* CsCd4As3 (P4/mmm), (102) surface, ending in Cd over Cd and As, from the bulk band edges: DFT-HSE06 EA 3.24 eV
* r-BS (R-3m), O on S's site, in the growth that favours it most: r²SCAN+rVV10 with HSE06 band edges formation energy at the VBM for charge state 0 1.99 eV, formation energy at the VBM for charge state -1 4.31 eV, formation energy at the VBM for charge state -2 8.20 eV
* Sr(SCN)₂ (strontium thiocyanate) (No. 15), nitrogen-site oxygen (O_N): r²SCAN with HSE06 band edges (0/+1) defect level above the top of the valence band 2.43 eV, (0/+1) defect level below the bottom of the conduction band 2.57 eV, (-1/0) defect level above the top of the valence band 3.34 eV, (-1/0) defect level below the bottom of the conduction band 1.66 eV
* Y₀.₇₃₃Sr₀.₂₆₇Ge (No. 63), random mixed crystal: DFT-r2SCAN mean atomic volume 24.1 Å^3/atom